Computed values

formula  space group  case  theory  remark  result
monoclinic cadmium tin aluminum oxide (CdSnAl4O8)  C2/m, No. 12  -  DFT-PBE  -  hole effective mass (harmonic mean over directions) 1.383 m0
platinum selenide (PtSe2)  -  ultrathin sheet, +1% uniaxial strain in its plane, at right angles to a shortest lattice vector, other dimensions held  LAK  doubtful  hole effective mass (harmonic mean over directions) 2.765 m0
monoclinic GeSi3O8  C2/m, No. 12  +3% biaxial strain in the (100) plane  r²SCAN+D3(BJ)  -  hole effective mass (harmonic mean over directions) 1.380 m0
Sb2WO6  Aea2  +4.5% biaxial strain in the (010) plane  DFT-PBEsol  doubtful  hole effective mass (harmonic mean over directions) 3.687 m0; strain energy per atom 10.83 meV/atom
hexagonal MoSSe  P-6m2, No. 187  +3% uniaxial strain along [11-20]  DFT (LDA)  -  hole effective mass (harmonic mean over directions) 0.748 m0
Pb2ZrTiO6  I4mm  -  DFT-PBE  -  hole effective mass (harmonic mean over directions) 0.522 m0
spinel MgRh2O4  Fd-3m, No. 227  -3% uniaxial strain along [001], other dimensions held  DFT-PBEsol  doubtful  hole effective mass (harmonic mean over directions) 5.138 m0
trigonal SnSi5C6  P3m1, No. 156  +2.4% uniaxial strain along [0001], other dimensions held  GFN1-xTB (tight binding)  -  hole effective mass (harmonic mean over directions) 1.159 m0; strain energy per atom 8.519 meV/atom; uniaxial normal stress (compression negative) 9.629 GPa